{"compound": "C3 N8 Si3", "space_group": "Pm, #6", "method": "r2SCAN", "remark": "doubtful", "formation energy [eV/atom]": -0.09}
{"compound": "Cs2CdS2O6", "space_group": "R-3m", "method": "LDA", "bulk modulus [GPa]": 49}
{"compound": "boron phosphide", "space_group": "I-4m2, #119", "system": "substitutional S on the P site (S(P)), +1.6% (001) epitaxial strain, dopant fraction 1/16", "method": "PBE+D3", "substitution energy [eV]": 1.59}
{"compound": "Cu1 Pb3 Zr5", "space_group": "P6_3/mcm, #193", "system": "substitutional Ni on the Cu site (Ni(Cu)), on 1 of 4 sublattice sites", "method": "r2SCAN", "density of states within about 0.4 eV of the Fermi level [states/eV per atom]": 0.738}
{"compound": "Se3 Te1 W2", "space_group": "Pmn2_1, #31", "system": "two-dimensional (2D) nanosheet, 1-layer slab", "method": "rev-vdW-DF2", "remark": "doubtful", "electron affinity [eV]": 3.53}
{"compound": "As5 Cs3 O9", "space_group": "P31m, #157", "system": "neutral missing As atom (v(As)) (site 2 of 2), simulation box of 34 atoms", "method": "vdW-DF-C09", "net spin moment of the cell [μB]": 1, "largest spin moment on one atom [μB]": 0.556}
{"compound": "chalcopyrite copper indium sulfide", "space_group": "I-42d, #122", "system": "(1 1 0) slab, film thickness 7.9 Å", "expt.": "CuInS2 (I-42d): ionisation energy = 5.05 eV", "method": "PBE", "ionization energy [eV]": 5.12}
{"compound": "Cs1 I2 Rb1", "space_group": "R-3m, #166", "system": "(11-20) slab, film thickness 13.5 Å", "method": "MACE-MPA-0 (machine-learned potential)", "surface energy [J/m2]": 0.19}